First-principles data

Compound & Space group & Functional & Volume per atom [Å3/atom] \\
\hline
MgPNS$_{2}$ & No. 110 & r2SCAN+rVV10 & 17.6 \\
BiP$_{2}$O$_{6}$F & No. 14 & r2SCAN+rVV10 & 13.6 \\
Ta$_{5}$Sn$_{4}$ & No. 83 & r²SCAN & 20.7 \\
tetragonal MnCuAs & No. 129 & r²SCAN & 15.1 \\